- rhombohedral Hf₅CN₄ [R3̄m]: PBEsol ΔH_f -1.8 eV per atom
- tetragonal V₇Ru [I4/mmm], -4.5% uniaxial strain along [001]: PBEsol volume per atom 13 Å³/atom
- cubic NaBaZnBi [F4̄3m]: r2SCAN volume per atom 33 Å³/atom
- orthorhombic YAu₄Ga [Cmmm]: HSE06 theoretical energy band gap 0.0 eV
- monoclinic Cs₂CaMg₂Te₄ [C2/m]: PBEsol volume per atom 37 Å³/atom
- orthorhombic HfPd₆Al [Amm2]: OFR2 (remark: doubtful: it includes the strain energy of another functional's geometry) ΔH_f -0.8 eV per atom
- In7AsSb6 [I-4m2]: HSE06 ΔH_f -0.2 eV per atom
- tetragonal Sc₃PtCu₂ [P4/mmm]: PBEsol volume per atom 17 Å³/atom